Calculations on neutral interstitial Li in Sn2HfSiO8 in Immm (24-atom cell, from the pure elements) with SCAN (remark: doubtful: it includes the strain energy of another functional's geometry) yield a formation energy E_f of 3.18 eV.

With DFT-LDA, we obtain for a neutral As vacancy in AsP3 in R3 (36-atom cell, P-rich) (remark: doubtful: it includes the strain energy of another functional's geometry) a formation energy E_f of 2.62 eV.

With revTPSS, we obtain for a neutral Ge antisite on the Sn site in Sn2SiGe3 in I-4m2 (30-atom cell, from the pure elements) (remark: doubtful: it includes the strain energy of another functional's geometry) a formation energy E_f of -0.08 eV.

With HSE06 hybrid DFT, we obtain for a neutral Zr-on-Cu antisite in ZrNiCuAl in P-3m1 (32-atom cell, from the pure elements) (remark: doubtful: it includes the strain energy of another functional's geometry) a formation energy E_f of 2.88 eV.

Calculations on a neutral O vacancy in OsCs3O4 in I4/mmm (32-atom cell, from the pure elements) with r2SCAN meta-GGA (remark: doubtful: the cells may differ in a second way, such as a distortion that only some of them made, so their differences needn't come from the stated change) yield a formation energy E_f of 2.03 eV.

Calculations on a neutral Sc vacancy in ScYO2 in R-3m (28-atom cell, from the pure elements) with r²SCAN+rVV10 yield a formation energy E_f of 2.90 eV.

With DFT (PBEsol), we obtain for a neutral O interstitial in VNi2Zn in P4/mmm (32-atom cell, from the pure elements) a formation energy E_f of -0.16 eV.

With r2SCAN meta-GGA, we obtain for neutral interstitial B in Pt4Zr3Si4 in Immm (33-atom cell, from the pure elements) a formation energy E_f of 2.30 eV.